Simulation summary

tetragonal ordered InAs0.5P0.25Sb0.25 in I-4, no. 82, biaxially strained by -1% in the (001) plane; PET-MAD-S 1.6 (machine-learned potential); energy relative to the unstrained cell: 1.217 meV/atom; mean in-plane stress, positive in tension: -0.671 GPa
Y2CuAgC in P4/mmm; PBEsol; elastic constant C33: 222.0 GPa; elastic constant C44: 35.37 GPa; Poisson's ratio (Hill average): 0.305; longitudinal speed of sound in a polycrystal: 4.985 km/s; transverse speed of sound in a polycrystal: 2.639 km/s; elastic Debye temperature: 333.2 K
tetragonal CdAs2 in I4_122, no. 98, -2.25% axial strain in the [110] direction; r2SCAN; energy relative to the unstrained cell: 2.766 meV/atom; uniaxial stress, positive in tension: -1.554 GPa
β-Ga2O3 in C2/m, no. 12; r2SCAN; bulk modulus: 184 GPa [experiment: bulk modulus 185 GPa (β, single crystal)]